Formula	Space group	Method	Volume per atom [Å3/atom]
ordered PbS₀.₈Se₀.₂	C2/m	r²SCAN	27
SnHfO₃	R3m	DFT-LDA	14